When the etch step (*Ge)2SiCl2 + H(g) → (*Ge)SiHCl2 + *Ge• (H• breaking the Si-Ge back bond, from the Si side; once the site has reacted with 1 Cl2) on (100) surface of Si0.5Ge0.5 in the 2×1 reconstruction with one Cl at each end of every dimer (cleaving the 2.43 Å bond of one Si at the site, initially bound to Cl (2.03, 2.09 Å) and Ge (2.37, 2.43 Å), 1.22 nm² slab cell) is calculated with HSE06-D3(BJ)//r2SCAN+rVV10 with a ωB97M-V cluster correction (remark: r2SCAN+rVV10 missed its lab check on barriers; a lower path may exist; for an etchant aimed at that atom, though a free one may go elsewhere; includes the strain of a crowded layer; one random arrangement of the alloy; semilocal DFT tends to lower or remove radicals' barriers; the saddle may be that of another motion), the reaction barrier measured from the adsorbed initial state is 0.12 eV, the E_TS (relative to separated reactants) is 0.13 eV, the E_a (reverse) is 1.85 eV and the overall activation energy (maximum energy increase from any state to any subsequent state) is 0.13 eV.

When the reaction O-SiH2(NEt2)* + O3 → O-SiH(NEt2)(OOOH)* (oxidant's insertion; following O-H* + SiH2(NEt2)2 → O-SiH2(NEt2)* + HNEt2; the grafted Si is bonded to one O of the surface) on α-cristobalite SiO2(101) with 4.9 single silanols per nm² (1.63 nm² cell) is calculated with RPBE//r2SCAN+rVV10 (remark: not checked against measurements; a lower path may exist; one determinant describes ozone poorly), the activation energy with respect to the adsorbed reactant is 0.34 eV, the TS energy vs. separated reactants is 0.27 eV and the energy barrier of the reverse step is 3.16 eV.

We ran rev-vdW-DF2//r2SCAN+rVV10 on the etch step *Ga + *NH2 + HF(g) + NH3(g) → *Ga-F + NH3(g) + NH3(g) (HF turning NH2 into NH3, with NH3 as the proton's relay) on (0001) surface of GaN with three quarters of the topmost gallium atoms capped by NH2 and the remainder by NH3 (1.05 nm² slab cell) (remark: not checked against measurements; the polar slab has an unscreened field) and found that its activation energy barrier, intermediate as reference is 1.37 eV, its E_TS relative to the separated reactants is 0.07 eV and its reverse activation energy from an intermediate is 0.73 eV.

We ran HSE06-D3(BJ)//r2SCAN+rVV10 with a ωB97M-V cluster correction on the etch step (*Ge)2(*GeF)GeF + H2O(g) → (*Ge)2(*GeF)Ge(OH) + HF(g) (H2O replacing F) on Ge(100)-(2×1), with one F on each dimer atom (1.28 nm² cell) (remark: r2SCAN+rVV10 missed its lab check on barriers) and found that its reaction barrier measured from the adsorbed initial state is 0.78 eV, its E_TS (relative to separated reactants) is 0.11 eV, its E(TS) − E(adsorbed products) is 0.51 eV and its overall energy barrier (largest increase from any state to a subsequent one, including desorption) is 0.82 eV.

We ran RPBE//r2SCAN+rVV10 on the reaction Si-H* + Si2Cl6 → Si-Si(SiCl3)Cl2* + HCl (ligand exchange on a hydrogen-ended surface; SiCl3 = trichlorosilyl) on Si(110):H (one H per top-layer Si) (A_cell = 1.25 nm²) (remark: not checked against measurements) and found that its ΔE‡ relative to the adsorbed reactants is 3.01 eV, its energy of the transition state with respect to the infinitely separated reactants is 3.35 eV, its E(TS) − E(adsorbed products) is 1.85 eV and its overall energy barrier including desorption (largest rise from any state to a subsequent one) is 3.35 eV.

When the reaction N2H4 → NHNH2* + H* (dissociative adsorption) on bare Pd(111) (1.05 nm² cell) is calculated with rev-vdW-DF2//r2SCAN+rVV10 (remark: r2SCAN+rVV10 missed its lab check on barriers; its electronic state is in doubt), the activation energy with respect to the adsorbed reactant is 0.91 eV, the TS energy vs. separated reactants is -0.27 eV and the energy barrier of the reverse step is 0.92 eV.

We ran RPBE//r2SCAN+rVV10 on the reaction In(CH3)3(g) + H* → In(CH3)2* + CH4(g) (exchange with a surface group; the molecule's C atom bonds to the surface group's H atom, and the rest of the molecule stays on the surface) at a surface P atom on H:InP(001)-2×2 (one H per dimer, 1.39 nm² cell) (remark: not checked against measurements) and found that its activation energy with respect to the adsorbed reactant is 0.60 eV and its TS energy vs. separated reactants is 0.61 eV.

When the reaction Al(CH3)3(g) → Al(CH3)2* + CH3* (dissociative adsorption; Al(CH3)2 goes to the Sb atom and CH3 to the Ga atom) at two bonded surface atoms (bare Ga and bare Sb) on clean GaSb(110) surface (in-plane supercell area 1.58 nm²) is calculated with RPBE//r2SCAN+rVV10 (remark: r2SCAN+rVV10 missed its lab check on barriers), the activation energy with respect to the adsorbed reactant is 0.03 eV, the TS energy vs. separated reactants is 0.31 eV, the energy barrier of the reverse step is 0.20 eV and the overall activation energy, largest rise from any state to a later one is 0.31 eV.

We ran HSE06-D3(BJ)//r2SCAN+rVV10 on the reaction O-H* + O-Al(OMe)2* → (O)2Al(OMe)* + MeOH (later ligand exchange; following O-H* + Al(OMe)3 → O-Al(OMe)2* + MeOH; the grafted Al is bonded to one O and two OH of the surface) on hydroxylated Al2O3(0001) of the α phase, with 15.3 bridging OH groups per nm² (A_cell = 1.37 nm²) (remark: r2SCAN+rVV10 missed its lab check on barriers) and found that its reaction barrier is 0.38 eV, its E(TS) − E(adsorbed products) is 0.59 eV and its overall energy barrier including desorption (largest rise from any state to a subsequent one) is 0.72 eV.

We ran r2SCAN+rVV10 on the reaction W-O + H2S → W-SH + H-O of one molecule with one W-O bond in WO3 (amorphous) (at one 1.7 Å bond picked for a low product, with the attacked W bonded to 4 O, and the leaving O to 1 W) (remark: barely checked against measurements; a learned potential made the glass; other bonds change too; its cells are open ones, with large voids; probably about 0.2 eV too low, to judge by coupled cluster on molecules; the search is unsure in glasses with a metal; the attacked bond doesn't fully break) and found that its barrier height from the molecule's lowest-energy configuration adjacent to the bond is 0.73 eV.

When the etch step COF2(g) → COF (on 1 Cu and 1 O) + F (on 2 Cu), with the surface's Cu-Cu formed, and Cu-Cu, Cu-Cu, Cu-O and Cu-O parted (COF2 breaking its C-F bond) on clean (111) surface of Cu2O (1.24 nm² slab cell) is calculated with HSE06-D3(BJ)//r2SCAN+rVV10 (remark: not checked against measurements; the path starts from an adduct; the reference surface relaxed to a lower form; the saddle covers only a later part of the step; the surface is metastable, as it has a lower form), the reaction barrier with respect to the adsorbed reactant is 0.18 eV, the E_TS relative to the separated reactants is -0.75 eV and the overall energy barrier (largest energy rise from any state to any later state) is 0.18 eV.

We ran HSE06-D3(BJ)//r2SCAN+rVV10 with a CCSD(T) cluster correction on the etch step (*N)SiF3 + HF(g) + HF(g) → *NH + HF(g) + SiF4(g) (HF breaking the last Si-N back bond, with a second HF as the proton's relay; once the site has reacted with 2 HF; the site also has a dative bond to *NH2) on a-Si3N4 with 4.3 NH2/nm² and 4.3 NH/nm² (Si site, nearest neighbors before the step: F 1.61 Å, F 1.61 Å, F 1.63 Å, N 1.73 Å, N 2.15 Å, bond broken: 1.73 Å, cell area: 1.16 nm²) (remark: r2SCAN+rVV10 missed its lab check on barriers; a barrierless path may exist; a higher saddle may lie on the way; its edge-sharing tetrahedra may be unusually reactive; one patch of a glass that a learned potential made; one site of one small amorphous model; the relay never takes the proton; the saddle covers only part of the step; the surface is metastable, as it has a lower form) and found that its reaction barrier measured from the adsorbed initial state is 1.64 eV, its E_TS (relative to separated reactants) is 0.31 eV and its reverse activation energy from an intermediate is 1.88 eV.

When the reaction O-SiMe2(NMe2)* + H2O → O-SiMe2(OH)* + HNMe2 (co-reactant's ligand exchange; following O-H* + SiMe2(NMe2)2 → O-SiMe2(NMe2)* + HNMe2; the grafted Si is bonded to one O of the surface) on amorphous InGaZnO4 with 6.9 OH per nm² (1.16 nm² cell) is calculated with r2SCAN+rVV10 (remark: this method missed its lab check on barriers; a higher saddle may lie on the way; one patch of a glass that a learned potential made), the activation energy (from an intermediate) is 0.96 eV, the energy of the transition state with respect to the infinitely separated reactants is 0.11 eV and the reverse activation barrier from an intermediate is 0.17 eV.

When the reaction O-H* + O-Ti(OMe)3* → (O)2Ti(OMe)2* + MeOH (later ligand exchange; following O-H* + Ti(OMe)4 → O-Ti(OMe)3* + MeOH; the grafted Ti is bonded to one O and one OH of the surface) on hydroxylated TiO2 (anatase) (001), 4.7 terminal OH/nm^2 (in-plane supercell area 1.28 nm²) is calculated with RPBE//r2SCAN+rVV10 (remark: r2SCAN+rVV10 missed its lab check on barriers; may be largely strain), the ΔE‡ is 1.00 eV and the reverse activation barrier measured from the adsorbed final state is 0.03 eV.

We ran HSE06-D3(BJ)//r2SCAN+rVV10 on the reaction NH3(g) + CH3* → NH2* + CH4(g) (exchange with a surface group; the molecule's H atom bonds to the surface group's C atom, and the rest of the molecule stays on the surface) at a surface Ga atom on Al0.5Ga0.5N(0001) surface, elsewhere covered by H (H on three top atoms in four, a neighbouring Ga bears H, 1.02 nm² cell) (remark: not checked against measurements; one random arrangement of the alloy) and found that its ΔE‡ relative to the adsorbed reactants is 1.60 eV, its energy of the transition state with respect to the infinitely separated reactants is -0.79 eV and its E(TS) − E(adsorbed products) is 0.60 eV.

We ran r2SCAN+rVV10 on the reaction N2H4 → NHNH2* + H* (dissociative adsorption) on clean (111) surface of Cu (in-plane supercell area 0.88 nm²) (remark: this method missed its lab check on barriers) and found that its activation energy with respect to the adsorbed reactant is 1.25 eV, its TS energy vs. separated reactants is 0.27 eV, its energy barrier of the reverse step is 1.32 eV and its overall activation energy, largest rise from any state to a later one is 1.25 eV.